hybrid DFT (HSE06) predicts that orthorhombic CaPtP2O7 in Imma has an electronic permittivity of 3.32, a refractive index of 1.82, a birefringence of 0.228, a reflectance below the gap of 0.085 and an electronic polarisability of 14.5 Å³ per formula unit. hybrid DFT (HSE06) gives trigonal SrGeRuO6 in P-31c an electronic permittivity of 4.84, a refractive index of 2.20, a birefringence of 0.505, a reflectance below the gap of 0.141 and an electronic polarisability of 16.0 Å³ per formula unit. DFT (r2SCAN) predicts that monoclinic Na2SrMg(PO4)2 in C2/c has an electronic permittivity of 2.62, an ionic permittivity of 6.59, a refractive index of 1.62, a birefringence of 0.008, a reflectance below the gap of 0.056 and an electronic polarisability of 13.5 Å³ per formula unit. r2SCAN and r2SCAN+rVV10 gives rhombohedral Bi6SiTe10 in R-3m (remark: has imaginary modes) an electronic permittivity of 27.6, a refractive index of 5.25, a birefringence of 1.087, a reflectance below the gap of 0.462, an electronic polarisability of 123 Å³ per formula unit and a highest polar longitudinal frequency of 223 cm-1. hybrid DFT (HSE06) predicts that Ag4TiSe4 in I-42m has an electronic permittivity of 7.03, a refractive index of 2.65, a birefringence of 0.060, a reflectance below the gap of 0.205 and an electronic polarisability of 34.8 Å³ per formula unit. In experiments on VO2 (P21/c), the electronic permittivity is 9.7 and the refractive index is 2.51 (at 630 nm). hybrid DFT (HSE06) predicts that paramontroseite vanadium dioxide in Pnma has an electronic permittivity of 5.82, a refractive index of 2.41, a birefringence of 0.534, a reflectance below the gap of 0.171 and an electronic polarisability of 4.74 Å³ per formula unit. hybrid DFT (HSE06) gives orthorhombic Sr2MgSnO5 in Cmc2_1 an electronic permittivity of 3.48, a refractive index of 1.87, a birefringence of 0.100, a reflectance below the gap of 0.091 and an electronic polarisability of 13.4 Å³ per formula unit. r2SCAN and HSE06 gives triclinic Y2CuGe4O12 in P-1 an electronic permittivity of 3.22, an ionic permittivity of 5.04, a refractive index of 1.79, a birefringence of 0.071, a reflectance below the gap of 0.081 and an electronic polarisability of 25.5 Å³ per formula unit. hybrid DFT (HSE06) gives orthorhombic Yb(OH)2Cl in Pnma an electronic permittivity of 3.29, a refractive index of 1.81, a birefringence of 0.059, a reflectance below the gap of 0.084 and an electronic polarisability of 7.00 Å³ per formula unit. hybrid DFT (HSE06) predicts that hexagonal Ba5Er2Al2ZrO13 in P6_3/mmc has an electronic permittivity of 3.43, a refractive index of 1.85, a birefringence of 0.005, a reflectance below the gap of 0.089 and an electronic polarisability of 40.8 Å³ per formula unit. hybrid DFT (HSE06) gives tetragonal cadmium borohydride (Cd(BH4)2) in P4_2nm an electronic permittivity of 2.88, a refractive index of 1.70, a birefringence of 0.022, a reflectance below the gap of 0.067 and an electronic polarisability of 9.60 Å³ per formula unit. hybrid DFT (HSE06) gives VSe in P63/mmc an electronic permittivity of 8.22, a refractive index of 2.87, a birefringence of 0.144, a reflectance below the gap of 0.233 and an electronic polarisability of 6.21 Å³ per formula unit. r2SCAN and HSE06 gives spinel Lu2FeS4 an electronic permittivity of 5.79, a refractive index of 2.41, a birefringence of 0.000, a reflectance below the gap of 0.170 and an electronic polarisability of 23.1 Å³ per formula unit. When MoO3 (Pnma) is measured, the electronic permittivity is 5.7 and the refractive index is 2.3. hybrid DFT (HSE06) gives hexagonal molybdenum trioxide (MoO3) in P6_3/m an electronic permittivity of 3.46, a refractive index of 1.86, a birefringence of 0.175, a reflectance below the gap of 0.091 and an electronic polarisability of 6.62 Å³ per formula unit. DFT (r2SCAN) gives monoclinic LuBiO4 in P2/c an electronic permittivity of 6.19, an ionic permittivity of 41.5, a refractive index of 2.49, a birefringence of 0.183, a reflectance below the gap of 0.182 and an electronic polarisability of 11.5 Å³ per formula unit. DFT (r2SCAN) predicts that triclinic Mg2Ta2O7 in P-1 has an electronic permittivity of 3.68, an ionic permittivity of 12.4, a refractive index of 1.92, a birefringence of 0.165, a reflectance below the gap of 0.099 and an electronic polarisability of 15.6 Å³ per formula unit.